Formula; Symmetry; System; Functional; Remark; Result
MgZn4S3Te2; R3m; -; r2SCAN; without LO-TO splitting; top zone-centre optical mode 338 cm⁻¹
CdGaAsTe; R3m; -; LDA; -; N(E) within ~0.2 eV of E_F 0.060 states/eV per atom
MnFe2Ni; I4/mmm; -; PBEsol; doubtful; lowest optical-branch frequency at the BZ center (negative for an imaginary mode) 198.0 cm⁻¹
Ti3NbMoGa3; P4mm; -; SevenNet-l3i5 (machine-learned potential); doubtful: it relaxed to a cell whose proportions differ from the given one's by over 8%; bulk modulus B_0 137 GPa
Nb6MoZn; I4/mmm; -; HSEsol; -; computed bandgap 0.00 eV
MnCuGa; P6_3/mmc; +2.4% biaxial strain in the (11-20) plane, other dimensions held; PBEsol; -; "N(E) within ~0.2 eV of E_F 0.616 states/eV per atom; spin polarisation of the electronic states near the Fermi level -36.04 %; largest local spin magnetic moment μ_spin 3.073 μ_B; energy relative to the unstrained structure 13.54 meV per atom; mean biaxial stress (tension positive) 6.528 GPa"
GaBrI2; C2/m; at 1.5 GPa; PET-OMAD-S+D3(BJ) (machine-learned potential); without LO-TO splitting; top zone-centre optical mode 282 cm⁻¹
LaRuAsO; P4/nmm; -; vdW-DF-C09; doubtful: it includes the strain energy of another functional's geometry; formation energy per atom -1.96 eV per atom